Computed values

crystal	space group	case	method	remark	overall reaction energy per atom removed [eV]
α-AlF3(01-12) with one added AlF3 unit	-	reaction Al* + 3 F* + HNMe2(g) → AlF2(NMe2)(g) + HF(g) at the added Al atom (originally bonded to 5 F), 1.92 nm² cell	rev-vdW-DF2//r²SCAN+rVV10	r2SCAN+rVV10 missed its lab check on which materials etch	3.70
amorphous Al2O3 (7.2 F nm⁻²)	-	reaction Al* + 3 F* + 2 SiH4(g) → Al vacancy + AlH2F(g) + 2 SiH3F(g) at a top Al atom (originally bonded to 2 O and 2 F), 1.11 nm² cell	HSE06-D3(BJ)//r²SCAN+rVV10	r2SCAN+rVV10 missed its lab check on which materials etch; one patch of a glass that a learned potential made; the surface is metastable, as it has a lower form	4.33
unpassivated MgO(100) surface	-	reaction Mg* + 2 HCOOH(g) → Mg vacancy holding 2 H + Mg(HCOO)2(g) at a top Mg atom (originally bonded to 5 O), 1.41 nm² cell	HSE06-D3(BJ)//r²SCAN+rVV10	r2SCAN+rVV10 missed its lab check on which materials etch	0.91
HfF4 in amorphous form	-	reaction Hf* + 4 F* + 2 CO(g) → Hf vacancy + HfF4(CO)2(g) at a top Hf atom (originally bonded to 6 F), 1.39 nm² cell	HSE06-D3(BJ)//r²SCAN+rVV10	not checked against measurements; one site of one small amorphous model	2.18
amorphous HfO2 with 6.7 F per nm²	-	reaction Hf* + 4 F* + 4 H2(g) → Hf vacancy + HfH4(g) + 4 HF(g) at a top Hf atom (originally bonded to 5 F and 1 O), 1.19 nm² cell	HSE06-D3(BJ)//r²SCAN+rVV10	r2SCAN+rVV10 missed its lab check on which materials etch; one patch of a glass that a learned potential made; the surface is metastable, as it has a lower form	12.79
beta-ZrF4 (-111)	-	reaction Zr* + 4 F* + Si(CH3)3(OCH3)(g) → Zr vacancy + ZrF3(OCH3)(g) + SiF(CH3)3(g) at a top Zr atom (originally bonded to 6 F), 1.80 nm² cell	RPBE//r²SCAN+rVV10	r2SCAN+rVV10 missed its lab check on which materials etch	0.33
clean w-ZnO(10-10)	-	reaction Zn* + 2 Htfac(g) → Zn vacancy holding 2 H + Zn(tfac)2(g) (tfac = trifluoroacetylacetonate) at a top Zn atom (originally bonded to 3 O), 1.34 nm² cell	RPBE//r²SCAN+rVV10	r2SCAN+rVV10 missed its lab check on which materials etch	-0.95
bulk crystalline GaF3	R-3c	etch reaction GaF3(s) + TMEDA(g) → GaF3(TMEDA)(g) (TMEDA = tetramethylethylenediamine)	r²SCAN+rVV10	-	0.56
LaF3(0001) slab	-	reaction La* + 3 F* + TMEDA(g) → La vacancy + LaF3(TMEDA)(g) (TMEDA = tetramethylethylenediamine) at a top La atom (originally bonded to 9 F), 1.33 nm² cell	ωB97M-V//r²SCAN+rVV10	not checked against measurements	4.64
ZnF2(110)	-	reaction Zn* + 2 F* + C2H6(g) → Zn vacancy + ZnF(C2H5)(g) + HF(g) at a top Zn atom (originally bonded to 5 F), 1.65 nm² cell	rev-vdW-DF2//r²SCAN+rVV10	r2SCAN+rVV10 missed its lab check on which materials etch	3.73
CdF2(111) slab	-	reaction Cd* + 2 F* + SiCl4(g) → Cd vacancy + CdFCl(g) + SiFCl3(g) at a top Cd atom (originally bonded to 7 F), 1.50 nm² cell	RPBE//r²SCAN+rVV10	r2SCAN+rVV10 missed its lab check on which materials etch	1.18
fluorinated monoclinic ZrO2(-111) surface at a F coverage of 18.0 nm⁻²	-	reaction Zr* + 4 F* + 2 SiCl4(g) → Zr vacancy + ZrF2Cl2(g) + 2 SiFCl3(g) at a top Zr atom (originally bonded to already come out onto the surface, 6.4 Å from its site, and has 6 F), in a rebuilt form of the surface, 1.33 nm² cell	ωB97M-V//r²SCAN+rVV10	r2SCAN+rVV10 missed its lab check on which materials etch; the surface has many rebuilt forms, and lower ones may exist; the surface is metastable, as it has a lower form	1.93